Simulation summary

We ran LMBJ on tetragonal Zn2AgInTe4 (space group No. 121) and found that its theoretical minimum direct band gap is 1.504 eV.